{"formula": "AlPO4", "sg": "P21", "case": "(001) biaxial strain, ε = +1.2%", "xc": "PET-OMat-S (machine-learned potential)", "energy relative to the unstrained cell [meV/atom]": 0.326, "mean in-plane stress, positive in tension [GPa]": 0.226}
{"formula": "ordered Cd0.25Zn0.75O", "sg": "P-4m2", "case": "uniaxial [001] strain of -0.5%", "xc": "PBEsol", "energy relative to the unstrained cell [meV/atom]": 0.048, "uniaxial stress, positive in tension [GPa]": -0.238}
{"formula": "B3N2P", "sg": "Imm2", "case": "(100) biaxial strain, ε∥ = +3.6%, ε⊥ = 0", "xc": "r²SCAN", "energy relative to the unstrained cell [meV/atom]": 43.73, "mean in-plane stress, positive in tension [GPa]": 23.76}
{"formula": "Heusler MnCo2Si", "case": "(001) biaxial strain, ε = +1%", "xc": "PET-OMat-S (machine-learned potential)", "energy relative to the unstrained cell [meV/atom]": 1.630, "mean in-plane stress, positive in tension [GPa]": 2.430}
{"formula": "Ti", "sg": "P6/mmm", "case": "+1.5% uniaxial strain along [0001]", "xc": "PET-MAD-S 1.6 (machine-learned potential)", "energy relative to the unstrained cell [meV/atom]": 2.647, "uniaxial stress, positive in tension [GPa]": 3.214}
{"formula": "rock-salt GaN", "sg": "Fm-3m", "case": "(110) biaxial strain, ε = +1.5%", "xc": "LDA", "energy relative to the unstrained cell [meV/atom]": 7.091, "mean in-plane stress, positive in tension [GPa]": 8.012}
{"formula": "ZrTiSnS6", "sg": "P3m1", "case": "uniaxial [11-20] strain of -1%", "xc": "r²SCAN+D3(BJ)", "energy relative to the unstrained cell [meV/atom]": 0.928, "uniaxial stress, positive in tension [GPa]": -1.387}
{"formula": "ZnCd2Se3", "sg": "P3m1", "case": "-3% uniaxial strain along [0001]", "xc": "r²SCAN", "energy relative to the unstrained cell [meV/atom]": 5.414, "uniaxial stress, positive in tension [GPa]": -2.110}